First-principles data

formula & space group & case & method & remark & unoccupied surface-state position below the conduction band edge [eV] & direction-averaged surface stress (tensile positive) [N/m] \\
\hline
CuGeO3 & R-3 & (10-11) surface, ending in Cu over 2 O & r²SCAN & - & 0.56 & 0.3 \\
MgFe2O4 & Cmcm & (100) surface, ending in MgFe2O4 over MgFe2O4 & r2SCAN+U & - & 0.17 & 0.1 \\
BiCuW$_2$O$_8$ (001) surface & P-1, No. 2 & outermost layer a half-occupied layer of Bi, subsurface O & r²SCAN & - & 0.21 & 0.3 \\
Ca2FeO3Cl & P4/nmm & (100) surface, ending in Ca2FeO3Cl over Ca2FeO3Cl & r2SCAN+U & - & 0.17 & 1.7 \\
CoP$_2$ (100) surface & P2$_1$/c, No. 14 & outermost layer P, subsurface Co & r²SCAN & - & 0.50 & 0.8 \\
Ba4P2O & Cmce & (001) surface, ending in half a plane of Ba over Ba & r2SCAN+rVV10 & - & 0.11 & -0.1 \\
SrGa$_2$As$_2$ (101) surface & P2/m, No. 10 & outermost layer Sr, subsurface Ga & r²SCAN & - & 0.10 & -0.2 \\
MnHfO3 & R-3 & (0001) surface, ending in Mn over 3 O & r2SCAN+U & - & 0.52 & -1.9 \\
BaNd$_2$CoO$_5$ (100) surface & Immm, No. 71 & outermost layer BaNd$_2$CoO$_5$, subsurface BaNd$_2$CoO$_5$ & r2SCAN+U & 4f levels left out & 0.18 & 0.8 \\
β-Cu$_2$P$_2$O$_7$ (110) surface & C2/m, No. 12 & outermost layer O, subsurface O and Cu & r²SCAN & - & 0.63 & 1.9 \\
BiCuSe$_2$ (100) surface & Pnma, No. 62 & outermost layer Se, subsurface Se and Bi & r2SCAN+rVV10 & - & 0.47 & 1.3 \\
Ba$_3$ZnO$_4$ (0001) surface & R-3c, No. 167 & outermost layer a half-occupied layer of O, subsurface Ba$_3$ZnO$_3$ & r²SCAN & - & 0.37 & 0.5 \\
orthorhombic Sr$_2$Si (100) surface & Pnma, No. 62 & outermost layer Sr, subsurface Sr & r²SCAN & - & 0.34 & 0.7 \\
BaNd$_2$NiO$_5$ (100) surface & Immm, No. 71 & outermost layer BaNd$_2$NiO$_5$, subsurface BaNd$_2$NiO$_5$ & r2SCAN+U & 4f levels left out & 0.12 & 1.4 \\
scheelite LuNbO$_4$ (101) surface & I4$_1$/a, No. 88 & outermost layer O, subsurface Lu & r²SCAN & - & 0.11 & 2.0 \\
2H-CuAlO$_2$ (21-30) surface & - & outermost layer CuO$_2$, subsurface 2 Al & r²SCAN & - & 0.20 & 0.9 \\